Computed values

rev-vdW-DF2 predicts that TiPt<sub>2</sub>Se<sub>3</sub>Te<sub>3</sub> (space group #157) (biaxial ε<sub>∥</sub> = -1.2%, (0001) plane) has a mean atomic volume of 24.0 Å³/atom.
DFT-PBEsol predicts that Cs<sub>2</sub>AuH<sub>5</sub> (space group #107) has a mean atomic volume of 22.2 Å³/atom.